crystal & space group & system & theory & remark & result \\
\hline
amorphous In-Ga-Zn oxide (In:Ga:Zn = 1:1:2) & - & O atom (bonded to 2 In, 1 Ga and 1 Zn; 3.23 Å from the defect) at interstitial H (charge -1; as a hydroxyl; nearest metals Ga at 2.5 Å, In at 2.7 Å, Ga at 2.8 Å, In at 3.0 Å and Zn at 3.1 Å) & r2SCAN & not checked against measurements; a learned potential made the glass; the structure isn't a minimum in HSE06; metals trap two of the electrons, and in HSE06 such forms are almost never as stable as charge +1; includes a lasting rearrangement of the glass; without the cell's charged background, about 0.2 eV higher per unit of positive charge; with the core hole its sign may differ & initial-state O 1s core-level shift (CLS) from the mean O binding energy in the defect-free film 0.51 eV; ΔE$_{B}$(O 1s, initial state) with respect to the same site in the defect-free cell 0.26 eV \\
Ru-Al compound Ru$_{2}$Al$_{3}$ & I4/mmm, no. 139 & r2SCAN-relaxed structure & r²SCAN + SOC + Boltzmann transport with a constant mean free path & not checked against measurements & transverse ordinary magnetoresistance Δρ/ρ$_{0}$ (three-axis mean, B × mean free path = 100 T·nm) 0.47 %; transverse ordinary magnetoresistance Δρ/ρ$_{0}$ (three-axis mean, B × mean free path = 1000 T·nm) 24 %; three-axis-averaged longitudinal orbital magnetoresistance at Bλ = 100 T·nm 0.12 %; three-axis-averaged longitudinal orbital magnetoresistance at Bλ = 1000 T·nm 6.9 % \\
reaction NH$_{3}$ + SiH(SiH$_{3}$)$_{3}$ → Si(NH$_{2}$)(SiH$_{3}$)$_{3}$ + H$_{2}$ in aqueous solution & - & 1 molar in pure water, molecules treated as undissociated, explicit solvent omitted & PBE0-D3(BJ)/SMD//B3LYP-D4 & checked against only a few measurements & ΔG$_{rxn}$ at 25 °C 4.0 kJ mol⁻¹ \\
TiN (100), bare & - & reaction [C2H3O2]* + WF6 → F* + [C2H3O2]WF5* at a full inhibitor layer of acetic acid (bound by AcOH → C2H3O2* + ½ H2; 5.6 per nm²), 1.78 nm² supercell, gas pressure 10 Pa & transition-state theory on optB88-vdW//r²SCAN+rVV10 & not checked against measurements; an unconfirmed saddle; its electronic state is in doubt; the adsorbed precursor is ionized, so this holds only at about one per cell; the product can fall back, so it assumes a further step that takes 1 s; with estimated vibrations & log10(net TOF / s⁻¹) at 250 °C, without competing reactions -7.6; log10(net TOF / s⁻¹) at 400 °C, without competing reactions -8.8; log10(net TOF / s⁻¹) at 550 °C, without competing reactions -9.5 \\